ReSSe [R3m]
functional: PBE+D3(BJ)
density: 9.240 g/cm³
mean distance to the nearest neighbour: 2.435 Å
lattice constant a: 3.130 Å
lattice constant c: 18.89 Å
mean distance from the Re site to its 6 nearest neighbours: 2.471 Å

CdHg3Zn2Se6 [#156]
functional: PBEsol
formation energy: -0.38 eV per atom